Calculated properties

At the hybrid DFT (HSE06) level, a v<sub>O</sub>-Lu<sub>Hf</sub> pair in baddeleyite-type HfO<sub>2</sub> (charge 0, spin 1/2, on the O site with 3 Hf at a mean 2.08 Å, about C1 symmetry, nucleus: O with 2 Hf at 2.02 to 2.04 Å and 1 Lu at 2.21 Å, 3.67 Å from the atom with the most spin) shows a p contribution to the site's PAW-sphere spin magnetisation of 0.010 electrons.